DFT results

r²SCAN predicts that MgCuP [P63mc] has a direction-averaged hole mass m_h (harmonic mean) of 0.282 mₑ and a total-energy difference E − E_F4̄3m of -3.78 meV/atom.

r²SCAN gives SnCdBr₆ [R3̄, rhombohedral] a mean atomic volume of 30.1 Å^3/atom.

HISS+SOC predicts that LuSc3S4F4 [I4mm] (+1.5% biaxial strain in the (110) plane) has a mean atomic volume of 14.3 Å^3/atom.

r²SCAN gives CuGeAsS [R3m] an enthalpy of formation of -0.28 eV atom⁻¹.